r2SCAN shifted to the HSE06 gap gives KAg3Mg4F12 in Im-3 a direct optical absorption onset E$_{onset}$ at 10 μm⁻¹ of 7.37 eV, a direct absorption coefficient at 589 nm of 0.00 per μm and an ideal solar cell efficiency for a 0.5 μm thick absorber with direct absorption only of 0.0 %.
r2SCAN+U shifted to the HSE06 gap predicts that KEuMnO3 in Cmcm has a direct optical absorption onset E$_{onset}$ at 10 μm⁻¹ of 1.74 eV and an ideal solar cell efficiency for a 0.5 μm thick absorber with direct absorption only of 25.6 %.
r2SCAN shifted to the HSE06 gap predicts that aluminum trihydride in Fd-3m, #227 has a direct optical absorption onset E$_{onset}$ at 10 μm⁻¹ of 5.49 eV, a direct absorption coefficient at 589 nm of 0.00 per μm and an ideal solar cell efficiency for a 0.5 μm thick absorber with direct absorption only of 0.0 %.
r2SCAN+U shifted to the HSE06 gap predicts that Sr$_{4}$MnSn$_{3}$O$_{12}$ in Im-3m, #229 has a direct optical absorption onset E$_{onset}$ at 10 μm⁻¹ of 3.94 eV, a direct absorption coefficient at 589 nm of 0.00 per μm and an ideal solar cell efficiency for a 0.5 μm thick absorber with direct absorption only of 1.3 %.
r2SCAN+U+rVV10 shifted to the HSE06 gap predicts that K2CdMnCl6 in Fm-3m has a direct optical absorption onset E$_{onset}$ at 10 μm⁻¹ of 5.08 eV, a direct absorption coefficient at 589 nm of 0.00 per μm and an ideal solar cell efficiency for a 0.5 μm thick absorber with direct absorption only of 0.1 %.
r2SCAN shifted to the HSE06 gap+SOC predicts that Fr2NaBiBr6 (francium sodium bismuth bromide) in Fm-3m has a direct optical absorption onset E$_{onset}$ at 10 μm⁻¹ of 3.36 eV, a direct absorption coefficient at 589 nm of 0.00 per μm and an ideal solar cell efficiency for a 0.5 μm thick absorber with direct absorption only of 1.8 %.
r2SCAN+U shifted to the HSE06 gap gives Rb$_{2}$NaCoF$_{6}$ in Immm, #71 a direct optical absorption onset E$_{onset}$ at 10 μm⁻¹ of 5.28 eV, a direct absorption coefficient at 589 nm of 0.00 per μm and an ideal solar cell efficiency for a 0.5 μm thick absorber with direct absorption only of 0.0 %.
r2SCAN+rVV10 shifted to the HSE06 gap gives LiSeBr$_{4}$ in P-1, #2 a direct optical absorption onset E$_{onset}$ at 10 μm⁻¹ of 1.12 eV and an ideal solar cell efficiency for a 0.5 μm thick absorber with direct absorption only of 23.0 %.
r2SCAN shifted to the HSE06 gap gives γ-trigermanium tetranitride a direct optical absorption onset E$_{onset}$ at 10 μm⁻¹ of 4.85 eV, a direct absorption coefficient at 589 nm of 0.00 per μm and an ideal solar cell efficiency for a 0.5 μm thick absorber with direct absorption only of 0.2 %.
r2SCAN shifted to the HSE06 gap predicts that pyrochlore ytterbium digermanate has a direct optical absorption onset E$_{onset}$ at 10 μm⁻¹ of 4.89 eV, a direct absorption coefficient at 589 nm of 0.00 per μm and an ideal solar cell efficiency for a 0.5 μm thick absorber with direct absorption only of 0.0 %.
r2SCAN+rVV10 shifted to the HSE06 gap predicts that Au$_{2}$SCl$_{2}$ in P-1, #2 has a direct optical absorption onset E$_{onset}$ at 10 μm⁻¹ of 1.32 eV and an ideal solar cell efficiency for a 0.5 μm thick absorber with direct absorption only of 8.1 %.
r2SCAN shifted to the HSE06 gap predicts that LiSrLaTeO$_{6}$ in F-43m, #216 has a direct optical absorption onset E$_{onset}$ at 10 μm⁻¹ of 5.85 eV, a direct absorption coefficient at 589 nm of 0.00 per μm and an ideal solar cell efficiency for a 0.5 μm thick absorber with direct absorption only of 0.0 %.
r2SCAN+U shifted to the HSE06 gap predicts that BaFe$_{2}$CmO$_{5}$ in P4/mmm, #123 has a direct optical absorption onset E$_{onset}$ at 10 μm⁻¹ of 1.57 eV and an ideal solar cell efficiency for a 0.5 μm thick absorber with direct absorption only of 29.3 %.
r2SCAN shifted to the HSE06 gap predicts that LiSr$_{2}$(CN$_{2}$)I$_{3}$ in Fd-3m, #227 has a direct optical absorption onset E$_{onset}$ at 10 μm⁻¹ of 5.76 eV, a direct absorption coefficient at 589 nm of 0.00 per μm and an ideal solar cell efficiency for a 0.5 μm thick absorber with direct absorption only of 0.0 %.
r2SCAN+rVV10 shifted to the HSE06 gap gives ordered KBr$_{0.75}$Cl$_{0.25}$ in Pm-3m, #221 a direct optical absorption onset E$_{onset}$ at 10 μm⁻¹ of 6.60 eV, a direct absorption coefficient at 589 nm of 0.00 per μm and an ideal solar cell efficiency for a 0.5 μm thick absorber with direct absorption only of 0.0 %.
r2SCAN+U shifted to the HSE06 gap gives Ba3Fe2O5Br2 in I213 a direct optical absorption onset E$_{onset}$ at 10 μm⁻¹ of 4.55 eV, a direct absorption coefficient at 589 nm of 0.00 per μm and an ideal solar cell efficiency for a 0.5 μm thick absorber with direct absorption only of 0.0 %.